PET-OMat-S (machine-learned potential) gives monoclinic Ag4CuNi4 in C2/m an incompressibility of 123 GPa.